Simulation summary

Formula, Space group, System, Theory, Remark, Result, expt.
ordered In₀.₅Ga₀.₅S₀.₅Se₀.₅, -, "2D slab, +0.75% biaxial strain in its plane", DFT-PBEsol, -, calculated energy gap 1.3 eV, -
Mn₃Ni₂PtSb₃, P3m1, -3% biaxial strain in the (0001) plane, DFT-PBEsol, -, DOS near E_F (about ±0.2 eV) 0.231 states/eV per atom; spin polarisation of the electronic states near the Fermi level 85.74 %; max. atomic spin moment m_s 3.605 Bohr magnetons; ΔE vs. the undeformed cell 18.68 meV/atom; direction-averaged in-plane stress σ_ip (positive for tension) -5.972 GPa, -
Ru2Ni, P-62m, -, PET-OMat-S (machine-learned potential), -, bulk modulus B_0 258 GPa, -
ordered NaTa₀.₅Nb₀.₅O₃, R3, +1.5% biaxial strain in the (0001) plane, SevenNet-0+D3(BJ) (machine-learned potential), without LO-TO splitting, highest Γ-point phonon frequency 905 cm-1, -
Cs₂I₃Rb, I4/mmm, -, r2SCAN+D4+SOC, -, calculated E_g (direct) 4.070 eV, -
CoRuSi₄, R3̄m, -, PET-OMat-S (machine-learned potential), -, bulk modulus B_0 159 GPa, -
cubic Laves phase Au₂Pb, -, "+1.6% biaxial strain in the (001) plane, other dimensions held", PET-OMAD-S (machine-learned potential), without LO-TO splitting, highest Γ-point phonon frequency 162 cm-1, -
MoSSe, -, "sheet, -2% biaxial strain in its plane", PET-OMAD-S (machine-learned potential), without LO-TO splitting, highest Γ-point phonon frequency 438 cm-1, -
paraelectric LiNbO3, R-3c, +1% uniaxial strain along [1-100], PET-MAD-S 1.6 (machine-learned potential), -, ΔE vs. the undeformed cell 0.700 meV/atom; longitudinal stress in uniaxial tension (+) or compression (−) 2.139 GPa, -
N₅Sc₄Y, R3̄m, -, DFT-PBEsol, -, length of lattice vector a 3.215 Å; lattice parameter c 39.37 Å; ρ_calc 4.787 g cm⁻³; average nearest-neighbour interatomic distance 2.264 Å, -
AgAuCl₅Li₃, Imm2, -, SevenNet-0 (machine-learned potential), doubtful: it includes the strain energy of another functional's geometry, formation energy from the elements -1.2 eV per atom, -
AsGePZn, P3m1, -, MACE-MPA-0 (machine-learned potential), -, cell volume per atom 22 Å^3/atom, -
CoNi5O6, P-3m1, -1.2% biaxial strain in the (0001) plane, PET-OMat-S (machine-learned potential), -, cell volume per atom 9 Å^3/atom, -
alpha-arsenic, -, -, DFT (LDA), -, modulus of rigidity (Hill average) 46.85 GPa; Young's modulus (Voigt–Reuss–Hill average) 112.8 GPa; ν_VRH 0.204, Young's modulus 39 GPa
FeTe₂Zr₆, P6̄2m, -3% biaxial strain in the (0001) plane, MS2, -, DOS near E_F (about ±0.2 eV) 1.002 states/eV per atom, -
nickel (Ni), Fm3̄m, -, DFT (LDA), -, magnetization M 0.6 μB/atom, saturation moment per atom 0.606 μB (at absolute zero)
α-cristobalite silica, P4₁2₁2, +1.2% biaxial strain in the (001) plane, DFT-PBEsol, -, relative change in the (001) interplanar spacing 0.505 %, -
t-tellurium, -, +0.8% uniaxial strain along [11-20], PBE+D3(BJ), -, lowest zone-center optical phonon frequency (negative if imaginary) 80.59 cm-1, -
GeO₇SiY₂, Cm, -, BLYP+U, -, electron effective mass m* 0.50 m₀, -
ordered Ta₀.₅Nb₀.₅, Pm3̄m, at 4 GPa, DFT-PBE, -, length of lattice vector a 3.290 Å; ρ_calc 12.77 g cm⁻³; average nearest-neighbour interatomic distance 2.849 Å; average distance from the Ta site to its 8 nearest neighbors 2.849 Å, -
tetrataenite (FeNi), -, at 15 GPa, DFT-PBEsol, -, length of lattice vector a 2.411 Å; lattice parameter c 3.479 Å; ρ_calc 9.404 g cm⁻³; average nearest-neighbour interatomic distance 2.411 Å; shortest Ni nearest-neighbour distance 2.411 Å; first-shell Ni bond distance (max.) 2.436 Å, "FeNi (tetrataenite, P4/mmm) at ambient pressure: a = 2.533, c = 3.582 Å (X-ray diffraction), density 8.28 g/cm³"
Ga, Cmce, +0.8% uniaxial strain along [010], DFT-PBEsol, -, first-shell Ga bond distance (max.) 2.773 Å; average strain perpendicular to the loading direction -0.170 %, -
ordered Cd₀.₇₅Zn₀.₂₅Te, P3m1, -, Stillinger-Weber (force field), without LO-TO splitting, highest Γ-point phonon frequency 261 cm-1, -
HfZr4O10, I4/mmm, -2.25% biaxial strain in the (001) plane, SevenNet-l3i5+D3(BJ) (machine-learned potential), -, cell volume per atom 11 Å^3/atom, -